When Ca2 O6 Sb1 Ta1 (space group I4/m) is calculated with r²SCAN, the electron band mass is 0.56 m0.
We ran PBE on Li3SrAlTe4 (space group P-43m) (+2% biaxial strain in the (001) plane) and found that its electron band mass is 0.31 m0.
We ran r²SCAN+rVV10 on Sc$_{2}$Se$_{3}$ (scandium sesquiselenide) (space group R-3m) and found that its electron band mass is 0.55 m0.
We ran PBE on Ge1 Hf1 O8 Si2 (space group Pmmm) (+3.6% uniaxial strain along [100], other dimensions held) and found that its electron band mass is 0.33 m0.